Simulation summary

We ran r2SCAN meta-GGA on a Ga atom (with a share of the trapped electrons; neighbours O at 1.95, 1.95, 2.04 and 2.05 Å; nearest metal Ga at 2.42 Å; 2.61 Å from the defect) at interstitial H (charge -1; as a hydroxyl; nearest metals Ga at 2.6 Å, Ga at 2.6 Å, Ga at 2.8 Å, Ga at 2.9 Å and Ga at 3.1 Å) in Ga2O3 with an amorphous structure (remark: such values missed their lab check; a learned potential made the glass; metals trap two of the electrons, and in HSE06 such forms are almost never as stable as charge +1; includes a lasting rearrangement of the glass; the sign means little, as η is near 1) and found that its ⁷¹Ga quadrupolar coupling constant C_Q is 20.9 MHz and its ηQ is 0.99.
We ran HSE06 on r²SCAN geometries on a Ga atom (bonded to 4 O; 2.68 Å from the defect) at an O vacancy holding one H (charge +1; as H on metal; the missing O was bonded to 3 Ga; nearest metals Ga at 1.7 Å, Ga at 2.0 Å, Ga at 2.7 Å, Zn at 3.2 Å and Zn at 3.2 Å) in amorphous gallium zinc oxide with an atomic Ga:Zn ratio of 1:1 (remark: such values missed their lab check; a learned potential made the glass) and found that its ⁷¹Ga quadrupolar coupling constant C_Q is 21.3 MHz.
We ran LAK on r²SCAN geometries on a Ga atom (neighbours O at 1.83, 1.85 and 1.87 Å; H at 1.63 Å; nearest metal Ga at 3.10 Å; 1.63 Å from the defect) at an O vacancy holding one H (charge +1; as H on metal; the missing O was bonded to 1 Ga and 2 Zn; nearest metals Ga at 1.7 Å, Zn at 1.8 Å, Zn at 2.4 Å, Zn at 3.3 Å and Zn at 3.4 Å) in low-density a-InGaZnO4 (ρ = 5.53 g/cm³) (remark: such values missed their lab check; a learned potential made the glass) and found that its ⁷¹Ga quadrupolar coupling constant C_Q is -10.4 MHz and its ηQ is 0.65.
When a Ga atom (bonded to 4 O; 3.47 Å from the defect) at interstitial H (charge +1; as a hydroxyl; nearest metals In at 2.7 Å, In at 2.7 Å, In at 2.8 Å, In at 3.2 Å and Ga at 3.4 Å) in amorphous In-Ga-Zn oxide (In:Ga:Zn = 2:1:1) is calculated with HSE06 on r²SCAN geometries (remark: such values missed their lab check; a learned potential made the glass), the ⁷¹Ga quadrupolar coupling constant C_Q is 20.7 MHz.
When a Ga atom (bonded to 4 O; 3.54 Å from the defect) at an O vacancy holding one H (charge +1; as H on metal; the missing O was bonded to 3 Ga; nearest metals Ga at 1.7 Å, Ga at 2.7 Å, Zn at 3.2 Å, Ga at 3.3 Å and Zn at 3.5 Å) in amorphous multicomponent oxide with In, Ga and Zn cations in a mole ratio of 1:2:1 is calculated with HSE06 on r²SCAN geometries (remark: such values missed their lab check; a learned potential made the glass), the ⁷¹Ga quadrupolar coupling constant C_Q is -22.8 MHz.
We ran HSE06 on r²SCAN geometries on a Ga atom (bonded to 4 O at 1.81 to 1.94 Å) in amorphous multicomponent oxide with In, Ga and Zn cations in a mole ratio of 1:4:1 (defect-free, melt-quenched sample 1) (remark: such values missed their lab check; a learned potential made the glass) and found that its ⁷¹Ga quadrupolar coupling constant C_Q is 27.1 MHz.
When a Ga atom (bonded to 4 O; 3.82 Å from the defect) at an O vacancy holding one H (charge -1; as H on metal; the missing O was bonded to 4 In; nearest metals Ga at 1.6 Å, In at 2.2 Å, In at 2.3 Å, In at 2.6 Å and In at 3.7 Å) in amorphous In-Ga oxide (In:Ga = 3:1) is calculated with HSE06 on r²SCAN geometries (remark: such values missed their lab check; a learned potential made the glass; it may ionize in a larger cell; metals trap two of the electrons, and in HSE06 such forms are almost never as stable as charge +1), the ⁷¹Ga quadrupolar coupling constant C_Q is 26.0 MHz.
We ran LAK on r²SCAN geometries on a Ga atom (bonded to 4 O at 1.84 to 1.96 Å) in amorphous multicomponent oxide with In, Ga and Zn cations in a mole ratio of 4:2:3 (defect-free, melt-quenched sample 5) (remark: such values missed their lab check; a learned potential made the glass) and found that its ⁷¹Ga quadrupolar coupling constant C_Q is 14.5 MHz.
When a Ga atom (bonded to 4 O; 3.88 Å from the defect) at interstitial H (charge -1; as a hydroxyl; nearest metals Zn at 2.4 Å, Zn at 2.4 Å, Ga at 3.1 Å, In at 3.4 Å and Ga at 3.4 Å) in amorphous multicomponent oxide with In, Ga and Zn cations in a mole ratio of 1:1:4 is calculated with r2SCAN meta-GGA (remark: such values missed their lab check; a learned potential made the glass; metals trap two of the electrons, and in HSE06 such forms are almost never as stable as charge +1), the ⁷¹Ga quadrupolar coupling constant C_Q is -14.6 MHz and the ηQ is 0.65.
We ran LAK on r²SCAN geometries on a Ga atom (bonded to 4 O; 4.00 Å from the defect) at an O vacancy holding two H (charge 0; as two H on metals; the missing O was bonded to 4 Ga; nearest metals Ga at 1.6 Å, Ga at 2.1 Å, Ga at 2.3 Å, Ga at 2.3 Å and Ga at 3.2 Å) in amorphous indium gallium oxide with an atomic In:Ga ratio of 1:2 (remark: such values missed their lab check; a learned potential made the glass; the sign means little, as η is near 1) and found that its ⁷¹Ga quadrupolar coupling constant C_Q is -14.4 MHz.
When a Ga atom (bonded to 4 O; 3.91 Å from the defect) at interstitial H (charge -1; as H on metal; nearest metals Ga at 1.6 Å, Ga at 2.1 Å, Ga at 2.9 Å, Zn at 3.1 Å and Zn at 3.2 Å) in amorphous gallium zinc oxide with an atomic Ga:Zn ratio of 2:1 is calculated with r2SCAN meta-GGA (remark: such values missed their lab check; a learned potential made the glass; usually not the lowest form at this charge; includes a lasting rearrangement of the glass; the sign means little, as η is near 1), the ⁷¹Ga quadrupolar coupling constant C_Q is 9.2 MHz and the ηQ is 0.95.
We ran r2SCAN meta-GGA on a Ga atom (bonded to 5 O at 1.92 to 2.06 Å) in amorphous multicomponent oxide with In, Ga and Zn cations in a mole ratio of 3:1:1 (defect-free, melt-quenched sample 2) (remark: such values missed their lab check; a learned potential made the glass) and found that its ⁷¹Ga quadrupolar coupling constant C_Q is 9.6 MHz and its ηQ is 0.59.